DFT results

| Crystal | Symmetry | Case | Functional | Remark | Density of states within about 0.2 eV of the Fermi level [states/eV per atom] |
|---|---|---|---|---|---|
| V8Cr (100) | No. 139 | 13.3 Å film | DFT (r2SCAN) | - | 1.156 |
| In2Se | P-3m1 | (0001) surface, 11.1 Å film | DFT-PBEsol | - | 0.424 |
| Mg3ZnAl3Ge2 (10-10) | No. 189 | 17.5 Å film | DFT (LDA) | - | 0.296 |
| Zr4Sn2CN (11-20) | No. 164 | 5.0 Å film | DFT (r2SCAN) | - | 0.618 |
| SrLa5Ag6 | Cmmm | (010) surface, 8.0 Å film | WC | - | 1.120 |
| NbRh | P4/mmm | (101) surface, 4.6 Å film | DFT-PBEsol | doubtful: the cells may differ in a second way, such as a distortion that only some of them made, so their differences needn't come from the stated change | 1.259 |
| tin sesquiselenide | No. 166 | two-dimensional structure, 1 layer | HISS | - | 0.264 |
| ScAl2 (10-10) | No. 194 | 4.6 Å film | r2SCAN+rVV10 | - | 0.513 |
| ScNi (110) | No. 221 | 17.7 Å film | hybrid DFT (HSE06) | - | 0.539 |
| Au4In2Sb (11-20) | No. 166 | 3.6 Å film | hybrid DFT (HSE06) | - | 0.437 |
| Sr4Zn (101) | No. 87 | 3.7 Å film | DFT (r2SCAN) | - | 1.149 |
| TiPt (110) | No. 123 | 9.8 Å film | hybrid DFT (HSE06) | - | 0.857 |
| Ag8P (100) | No. 139 | 8.6 Å film | DFT-PBEsol | - | 0.282 |
| AgCu4Al3 (11-20) | No. 156 | 6.8 Å film | DFT (r2SCAN) | - | 0.324 |
| LaPdSb2 | P4/nmm | (100) surface, 9.0 Å film | hybrid DFT (HSE06) | - | 0.543 |
| Sr3CaZn2 | No. 99 | - | DFT (LDA) | - | 0.836 |